Simulation summary

TiO₂ (anatase, 8 f.u.) with Lu on 1 of the Ti sites and 1 H in interstitial positions, most stable configuration found, fully relaxed cell, Cm symmetry, parent anatase axes a ≤ b by DFT (LDA) (remark: not checked against measurements; includes local shifts around the defects) → mean Ti polar displacement ⟨ua⟩ 0.000 Å, mean polar displacement Δ_Ti along b 0.031 Å, average Ti polar off-centering along c 0.027 Å, ionic polarisation (point-charge model, formal valences) 3.4 μC/cm2
rutile TiO₂ codoped with 1 Be_Ti and 2 Ta_Ti per 16 f.u., lowest-energy config. found, stress = 0, SG Cm, ideal rutile axes, a ≤ b by DFT (LDA) (remark: not checked against measurements; the rutile cell is partly reconstructed; the rutile cell can't hold a distortion that may lower it; undoped rutile TiO2 comes out much too soft; includes local shifts around the defects) → mean Ti polar displacement ⟨ua⟩ 0.018 Å, mean polar displacement Δ_Ti along b 0.007 Å, average Ti polar off-centering along c 0.000 Å
rutile-phase TiO₂ containing 2 Y in place of Ti and 2 F in place of O per 8 formula units, most stable ordering identified (P1), optimized at zero stress, undistorted rutile axes labeled so that a ≤ b by DFT (LDA) (remark: not checked against measurements; the rutile cell is partly reconstructed; undoped rutile TiO2 comes out much too soft; includes local shifts around the defects) → mean Ti polar displacement ⟨ua⟩ 0.002 Å, mean polar displacement Δ_Ti along b 0.036 Å, average Ti polar off-centering along c 0.000 Å, ionic polarisation (point-charge model, formal valences) 7.4 μC/cm2
rutile TiO2 with 2 Y for Ti and 1 O vacancy in 8 formula units, lowest arrangement found, (101) film clamped to the lattice of RuO2, space group P1, the ideal rutile cell's axes by r2SCAN+rVV10 (remark: not checked against measurements; the rutile cell is partly reconstructed; undoped rutile TiO2 comes out much too soft; includes local shifts around the defects) → mean Ti polar displacement ⟨ua⟩ 0.075 Å, mean polar displacement Δ_Ti along b 0.136 Å, average Ti polar off-centering along c 0.048 Å
rutile TiO₂ codoped with 1 Y_Ti and 1 Ta_Ti per 8 f.u., lowest-energy config. found, stress = 0, SG Cm, ideal rutile axes, a ≤ b by DFT (LDA) (remark: not checked against measurements; undoped rutile TiO2 comes out much too soft; includes local shifts around the defects) → mean Ti polar displacement ⟨ua⟩ 0.029 Å, mean polar displacement Δ_Ti along b 0.029 Å, average Ti polar off-centering along c 0.003 Å
rutile TiO2, (101) film strained 50% of the way to the lattice of MoO2, space group P1, the ideal rutile cell's axes by r2SCAN+rVV10 (remark: not checked against measurements; its symmetry isn't settled; undoped rutile TiO2 comes out much too soft) → mean Ti polar displacement ⟨ua⟩ 0.001 Å, mean polar displacement Δ_Ti along b 0.000 Å, average Ti polar off-centering along c 0.000 Å, ionic polarisation (point-charge model, formal valences) 0.2 μC/cm2
perovskite BaTiO3 with 2 Nb for Ti and 1 Ba vacancy in 8 formula units, lowest arrangement found, stress-free, space group Cm, pseudocubic axes a ≤ b ≤ c by DFT-PBEsol (remark: not checked against measurements; includes local shifts around the defects) → mean Ti polar displacement ⟨ua⟩ 0.073 Å, mean polar displacement Δ_Ti along b 0.073 Å, average Ti polar off-centering along c 0.114 Å
rutile-structured TiO₂ with Ti-site Ce substitution (2 in 8 f.u.), one quasi-random supercell, fully relaxed lattice, P1 symmetry, parent rutile axes a ≤ b by DFT-PBEsol (remark: not checked against measurements; the rutile cell is partly reconstructed; undoped rutile TiO2 comes out much too soft; includes local shifts around the defects) → mean Ti polar displacement ⟨ua⟩ 0.086 Å, mean polar displacement Δ_Ti along b 0.052 Å, average Ti polar off-centering along c 0.020 Å